Simulation summary

According to PBEsol (partly with r²SCAN force constants) + T-matrix and Boltzmann transport, a Cl interstitial defect in zinc-blende boron monophosphide [F4̄3m] (charge +1, no free-carrier scattering, 1e20 defects/cm³) (remark: the same calculation in r2SCAN missed its lab check on dopants that give free carriers; from a small supercell, whose images affect the defect strongly) has a ⟨τ_ph-def⁻¹⟩ at 1.5 THz of 0.10 ns⁻¹, a ⟨τ_ph-def⁻¹⟩ at 2 THz of 0.49 ns⁻¹, a ⟨τ_ph-def⁻¹⟩ at 3 THz of 110 ns⁻¹, a ⟨τ_ph-def⁻¹⟩ at 4 THz of 8.6 ns⁻¹, a ⟨τ_ph-def⁻¹⟩ at 6 THz of 110 ns⁻¹ and a ⟨τ_ph-def⁻¹⟩ at 8 THz of 100 ns⁻¹.
At the HSE06 (partly with r²SCAN force constants) + T-matrix and Boltzmann transport level, Cr substituting for C in 4H-carborundum (4H polytype, quasi-cubic (k) C site, neutral, 2 unpaired electrons, Cr relaxed off the site, like an interstitial beside a vacancy, 1e20 defects/cm³) (remark: the same calculation in r2SCAN missed its lab check; leaves out scattering by the defect's spin or reorientation; from a small supercell, whose images affect the defect strongly) shows a ⟨τ_ph-def⁻¹⟩ at 2 THz of 0.73 ns⁻¹, a ⟨τ_ph-def⁻¹⟩ at 3 THz of 5.1 ns⁻¹, a ⟨τ_ph-def⁻¹⟩ at 4 THz of 32 ns⁻¹, a ⟨τ_ph-def⁻¹⟩ at 6 THz of 330 ns⁻¹, a ⟨τ_ph-def⁻¹⟩ at 8 THz of 210 ns⁻¹ and a ⟨τ_ph-def⁻¹⟩ at 12 THz of 170 ns⁻¹.
At the HSE06 (partly with r²SCAN force constants) + T-matrix and Boltzmann transport level, Cu substituting for Hf in m-hafnium(IV) oxide (charge -2, 1 unpaired electron, Cu relaxed off the site, no free-carrier scattering, 1e20 defects/cm³) (remark: the same calculation in r2SCAN missed its lab check on dopants that give free carriers; the defect's scattering is probably a little low; leaves out scattering by the defect's spin or reorientation; the host's anharmonic force constants fit less well than usual) shows a ⟨τ_ph-def⁻¹⟩ at 1.5 THz of 7.1 ns⁻¹, a ⟨τ_ph-def⁻¹⟩ at 2 THz of 24 ns⁻¹, a ⟨τ_ph-def⁻¹⟩ at 3 THz of 71 ns⁻¹, a ⟨τ_ph-def⁻¹⟩ at 4 THz of 79 ns⁻¹, a ⟨τ_ph-def⁻¹⟩ at 6 THz of 90 ns⁻¹ and a ⟨τ_ph-def⁻¹⟩ at 8 THz of 100 ns⁻¹.
According to PBEsol (partly with r²SCAN force constants) + T-matrix and Boltzmann transport, P on Zn's site in ZnInGaO4 [R3m] (ordered model, charge +3, no free-carrier scattering, 1e20 defects/cm³) (remark: the same calculation in r2SCAN missed its lab check on dopants that give free carriers; the defect's scattering is probably a little low; the real, disordered material conducts heat much less well) has a ⟨τ_ph-def⁻¹⟩ at 0.5 THz of 0.084 ns⁻¹ and a ⟨τ_ph-def⁻¹⟩ at 1 THz of 1.7 ns⁻¹.
At the PBEsol (partly with r²SCAN force constants) + T-matrix and Boltzmann transport level, As substituting for Mg in periclase (magnesium monoxide) (neutral, 1 unpaired electron, 1e20 defects/cm³) (remark: the same calculation in r2SCAN missed its lab check; leaves out scattering by the defect's spin or reorientation) shows a ⟨τ_ph-def⁻¹⟩ at 2 THz of 2.4 ns⁻¹, a ⟨τ_ph-def⁻¹⟩ at 3 THz of 53 ns⁻¹, a ⟨τ_ph-def⁻¹⟩ at 4 THz of 110 ns⁻¹, a ⟨τ_ph-def⁻¹⟩ at 6 THz of 140 ns⁻¹, a ⟨τ_ph-def⁻¹⟩ at 8 THz of 120 ns⁻¹ and a ⟨τ_ph-def⁻¹⟩ at 12 THz of 170 ns⁻¹.
At the HSE06 (partly with r²SCAN force constants) + T-matrix and Boltzmann transport level, a substitutional W dopant in cubic diamond (carbon) (charge +2, W relaxed off the site, no free-carrier scattering, 1e20 defects/cm³) (remark: the same calculation in r2SCAN missed its lab check on dopants that give free carriers; from a small supercell, whose images affect the defect strongly) shows a ⟨τ_ph-def⁻¹⟩ at 4 THz of 29 ns⁻¹, a ⟨τ_ph-def⁻¹⟩ at 6 THz of 1300 ns⁻¹, a ⟨τ_ph-def⁻¹⟩ at 8 THz of 190 ns⁻¹, a ⟨τ_ph-def⁻¹⟩ at 12 THz of 93 ns⁻¹, a ⟨τ_ph-def⁻¹⟩ at 16 THz of 180 ns⁻¹ and a ⟨τ_ph-def⁻¹⟩ at 24 THz of 180 ns⁻¹.
According to PBEsol (partly with r²SCAN force constants) + T-matrix and Boltzmann transport, a Si interstitial defect in cubic diindium trioxide (charge +4, no free-carrier scattering, 1e20 defects/cm³) (remark: the same calculation in r2SCAN missed its lab check on dopants that give free carriers; the defect's scattering is probably a little low) has a ⟨τ_ph-def⁻¹⟩ at 0.5 THz of 0.40 ns⁻¹, a ⟨τ_ph-def⁻¹⟩ at 1 THz of 8.6 ns⁻¹, a ⟨τ_ph-def⁻¹⟩ at 1.5 THz of 67 ns⁻¹, a ⟨τ_ph-def⁻¹⟩ at 2 THz of 130 ns⁻¹, a ⟨τ_ph-def⁻¹⟩ at 3 THz of 170 ns⁻¹ and a ⟨τ_ph-def⁻¹⟩ at 4 THz of 150 ns⁻¹.
According to PBEsol (partly with r²SCAN force constants) + T-matrix and Boltzmann transport, a Co interstitial defect in α-aluminum(III) oxide [R3̄c] (charge +1, 2 unpaired electrons, no free-carrier scattering, 1e20 defects/cm³) (remark: the same calculation in r2SCAN missed its lab check on dopants that give free carriers; the defect's scattering is probably a little low; leaves out scattering by the defect's spin or reorientation) has a ⟨τ_ph-def⁻¹⟩ at 2 THz of 1.3 ns⁻¹, a ⟨τ_ph-def⁻¹⟩ at 3 THz of 8.0 ns⁻¹, a ⟨τ_ph-def⁻¹⟩ at 4 THz of 42 ns⁻¹, a ⟨τ_ph-def⁻¹⟩ at 6 THz of 150 ns⁻¹, a ⟨τ_ph-def⁻¹⟩ at 8 THz of 130 ns⁻¹ and a ⟨τ_ph-def⁻¹⟩ at 12 THz of 150 ns⁻¹.
At the r²SCAN + T-matrix and Boltzmann transport level, Co substituting for Zn in wurtzite zinc monoxide [P6₃mc] (neutral, 3 unpaired electrons, 1e20 defects/cm³) (remark: this method missed its lab check; leaves out scattering by the defect's spin or reorientation; the change in the bonds probably reaches beyond the atoms calculated) shows a ⟨τ_ph-def⁻¹⟩ at 1.5 THz of 0.080 ns⁻¹, a ⟨τ_ph-def⁻¹⟩ at 2 THz of 0.23 ns⁻¹, a ⟨τ_ph-def⁻¹⟩ at 3 THz of 1.2 ns⁻¹ and a ⟨τ_ph-def⁻¹⟩ at 4 THz of 1.3 ns⁻¹.
According to HSE06 (partly with r²SCAN force constants) + T-matrix and Boltzmann transport, Pd on Al's site in wurtzite AlN [P63mc] (charge -3, no free-carrier scattering, 1e20 defects/cm³) (remark: the same calculation in r2SCAN missed its lab check on dopants that give free carriers; the defect's scattering is probably a little low; from a small supercell, whose images affect the defect strongly; rough, as an atom is too loosely held to be harmonic) has a ⟨τ_ph-def⁻¹⟩ at 2 THz of 5.0 ns⁻¹, a ⟨τ_ph-def⁻¹⟩ at 3 THz of 120 ns⁻¹, a ⟨τ_ph-def⁻¹⟩ at 4 THz of 59 ns⁻¹, a ⟨τ_ph-def⁻¹⟩ at 6 THz of 160 ns⁻¹, a ⟨τ_ph-def⁻¹⟩ at 8 THz of 190 ns⁻¹ and a ⟨τ_ph-def⁻¹⟩ at 12 THz of 190 ns⁻¹.
At the r²SCAN + T-matrix and Boltzmann transport level, Pb substituting for Ga in beta-gallium sesquioxide (octahedral Ga site, charge +1, no free-carrier scattering, 1e20 defects/cm³) (remark: this method missed its lab check on dopants that give free carriers; the defect's scattering is probably a little low) shows a ⟨τ_ph-def⁻¹⟩ at 1.5 THz of 6.0 ns⁻¹, a ⟨τ_ph-def⁻¹⟩ at 2 THz of 64 ns⁻¹, a ⟨τ_ph-def⁻¹⟩ at 3 THz of 96 ns⁻¹, a ⟨τ_ph-def⁻¹⟩ at 4 THz of 69 ns⁻¹ and a ⟨τ_ph-def⁻¹⟩ at 6 THz of 67 ns⁻¹.
According to HSE06 (partly with r²SCAN force constants) + T-matrix and Boltzmann transport, a Cl interstitial defect in wurtzite gallium mononitride [P6₃mc] (charge +1, no free-carrier scattering, 1e20 defects/cm³) (remark: the same calculation in r2SCAN missed its lab check on dopants that give free carriers; the defect's scattering is probably a little low; rough, as a distortion around the defect is nearly unstable) has a ⟨τ_ph-def⁻¹⟩ at 1 THz of 21 ns⁻¹, a ⟨τ_ph-def⁻¹⟩ at 1.5 THz of 370 ns⁻¹, a ⟨τ_ph-def⁻¹⟩ at 2 THz of 58 ns⁻¹, a ⟨τ_ph-def⁻¹⟩ at 3 THz of 38 ns⁻¹, a ⟨τ_ph-def⁻¹⟩ at 4 THz of 78 ns⁻¹ and a ⟨τ_ph-def⁻¹⟩ at 6 THz of 89 ns⁻¹.
According to r²SCAN + T-matrix and Boltzmann transport, Y substituting for Ga in zinc-blende gallium(III) antimonide (neutral, Y relaxed off the site, like an interstitial beside a vacancy, 1e20 defects/cm³) (remark: this method missed its lab check) has a ⟨τ_ph-def⁻¹⟩ at 0.5 THz of 0.38 ns⁻¹, a ⟨τ_ph-def⁻¹⟩ at 1 THz of 29 ns⁻¹, a ⟨τ_ph-def⁻¹⟩ at 1.5 THz of 93 ns⁻¹, a ⟨τ_ph-def⁻¹⟩ at 2 THz of 110 ns⁻¹ and a ⟨τ_ph-def⁻¹⟩ at 3 THz of 77 ns⁻¹.
According to r²SCAN + T-matrix and Boltzmann transport, Al on Zn's site in zinc-blende ZnSe [F-43m] (charge +1, no free-carrier scattering, 1e20 defects/cm³) (remark: this method missed its lab check on dopants that give free carriers; the defect's scattering is probably a little low) has a ⟨τ_ph-def⁻¹⟩ at 0.5 THz of 0.011 ns⁻¹, a ⟨τ_ph-def⁻¹⟩ at 1 THz of 0.22 ns⁻¹, a ⟨τ_ph-def⁻¹⟩ at 1.5 THz of 2.1 ns⁻¹, a ⟨τ_ph-def⁻¹⟩ at 2 THz of 17 ns⁻¹ and a ⟨τ_ph-def⁻¹⟩ at 3 THz of 59 ns⁻¹.